Computed values

At the ωB97M-V/SMD//B3LYP-D4 level, the aqueous cleavage of the Si-Si bond of SiHF-Si on an edge of a ten-atom cage cut from silicon and capped with H, as on a (100) face (a cluster model of silicon) by HF with H3O⁺ (3 further explicit waters, etchant at 1 mol/L, its parts already together, associative path) (remark: this method missed its lab check; the change with temperature is unreliable; B3LYP-D4 and ωB97M-V disagree, so the saddle may be misplaced) shows a maximum Gibbs energy rise from the reactants or any minimum to a later transition state at 80 °C of 110.2 kJ mol⁻¹ and a log₁₀(k_TST/s⁻¹) per bond (80 °C, [preassociated etchant] = 1 M) of -3.4.
At the r²SCAN on HSE06 geometries level, Sn on Si's site next to interstitial Ni in diamond cubic Si in Fd-3m (charge +1, spin 1/2, about Cs symmetry, nucleus: Si with 4 Si at 2.34 to 2.37 Å, 4.46 Å from the atom with the most spin, mean of 2 alike) (remark: sensitive to the k-mesh; the isotropic part lacks core polarization) shows an isotropic hyperfine interaction with the ²⁹Si nucleus of -4.98 MHz and an A_dip(²⁹Si) (A∥ = A_iso + 2A_dip) of -2.53 MHz.
According to r²SCAN with a full core hole, an O atom (neighbours Ga at 1.79 Å (which has 4 O), Ga at 1.97 Å (5 O), In at 2.11 Å (6 O)) in amorphous In-Ga oxide (In:Ga = 1:2) (defect-free, quenched sample 7, 1 eV broadening, energy scale calibrated to ZnO's measured peak) (remark: not checked against measurements; a learned potential made the glass) has an O K-edge XANES peak height (absolute cross section, peak 1 of 4) of 1.15 Mb, a cross section at the 2nd of 4 maxima in the O K-edge NEXAFS of 0.90 Mb, an O K-edge XANES peak cross-section (peak 3 of 4) of 0.73 Mb and a cross section at the 4th of 4 maxima in the O K-edge XANES of 0.43 Mb.
According to RPBE on rescaled rev-vdW-DF2 geometries, outward H diffusion at Pd(111) (least tightly bound of 9 adsorbed H per cell (15.1 per nm²), returning to its most stable surface site from its most stable site up to 2.15 Å below, with the others kept on the surface) (remark: not checked against measurements) has an overall activation energy (no ZPE) of 0.07 eV.
According to rev-vdW-DF2//r²SCAN+rVV10, the etch step *Ga + *OH + HCl(g) + H2O(g) → *Ga-Cl + H2O(g) + H2O(g) (HCl turning OH into H2O, with H2O as the proton's relay) on GaAs(110) with one OH on each top Ga and one H on each top As (A = 1.35 nm² per surface cell) (remark: not checked against measurements; a better way to the gas may need less; the surface is metastable, as it has a lower form) has a desorption energy (E_des) of both product molecules of 1.25 eV.
At the PBEsol on HSE06 geometries level, an yttrium–lithium defect pair (Y_Al–Li_Al) in 2H-aluminium nitride (charge -1, spin 1/2, about Cs symmetry, nucleus: Al with 4 N at 1.87 to 1.90 Å, 3.09 Å from the atom with the most spin) (remark: the isotropic part lacks core polarization) shows a ²⁷Al Fermi contact coupling A_iso of 3.58 MHz and a ²⁷Al dipolar hyperfine coupling b (A∥ = a_iso + 2b) of 0.38 MHz.
According to PBEsol on r²SCAN geometries, Pd migration by the vacancy mechanism in RhSi in Pnma (on Rh's site, paired with a vacancy of Rh, axes b < a < c) (remark: the same calculation in r2SCAN missed its lab check; an upper bound) has an Ea for diffusion at constant cv of 2.87 eV.
At the HISS level, an O vacancy near the a-Al2O3/monolayer-MoS2 interface (6.3 Å from interface 2 in a-Al2O3, coordinated by 3 Al) (remark: one site in one model; one charge is only metastable; includes a wider rearrangement of the stack; not converged with the cell's size; an unsure charge correction; the same calculation in HSE06 missed its lab check) shows a CTL (+1/0) referenced to the VBM of single-layer MoS2 of 2.22 eV.